Within r²SCAN+rVV10, the reaction O-H* + O-SbCl2* → (O)2SbCl* + HCl (later ligand exchange; following O-H* + SbCl3 → O-SbCl2* + HCl; the grafted Sb is bonded to one O of the surface) on amorphous SiO2 surface bearing 4.1 OH groups per nm² (1.45 nm² supercell) (remark: one patch of a glass that a learned potential made) is found to have a Sb-O bond length of the newly formed bond in the product of 1.98 Å.
The reaction O-H* + SiH2(NHtBu)2 → O-SiH2(NHtBu)* + tBuNH2 (first ligand exchange) on hydroxylated monoclinic HfO2(-111), with 2.3 terminal OH and 2.3 bridging OH per nm² (cell area 1.31 nm²) was studied in RPBE//r²SCAN+rVV10 (remark: r2SCAN+rVV10 missed its lab check on barriers; a more strongly bound state lies off this path; the gas binds more strongly elsewhere, from where a barrier would be higher; the saddle may be that of another motion), where its forward barrier, largest rise from a minimum to a saddle point equals 0.94 eV.